DFT results

According to DFT-HSE06, Au at the Mg position (Au_{Mg}) (4-fold site) in Ga2ZnMg5 (P63/mmc) (site fraction 1/30) has a density of states within about 0.4 eV of the Fermi level of 0.245 states/eV per atom. At the MS-PBEl level, the (11-20) surface of Si5C3 (P3m1) (4.8 Å film) (remark: doubtful: it includes the strain energy of another functional's geometry) shows a surface energy of 1.52 J/m2.